Simulation summary

PBE gives SnGeSe2 [R3m] a lowest optical phonon at the zone centre (negative if imaginary) of 56.23 cm⁻¹.
PBE+D3(BJ) gives GeSi2O6 [C222] (-1.5% uniaxial strain along [001]) a theoretical smallest direct gap of 4.538 eV.
r2SCAN gives Al2PAs [R3m] (+2.4% (0001) biaxial strain, out-of-plane dimension fixed) a theoretical band gap of 1.8 eV.
PBE gives Ta3Nb3Pb2 [R32] a volume of 20 Å³/atom.
rev-vdW-DF2 gives Ti2NbAl5 [Pmm2] (remark: doubtful: it includes the strain energy of another functional's geometry) a formation energy of -0.4 eV/atom.
PBE+U gives SmFeB3O7 [Cmme] a lattice constant a of 8.000 Å, a lattice constant b of 11.88 Å and a lattice constant c of 4.686 Å.
LDA gives Al3GaO6 [R3] a formation energy of -3.2 eV/atom.
PBE gives Hf2WMoN4 [P4mm] a theoretical band gap of 0.0 eV.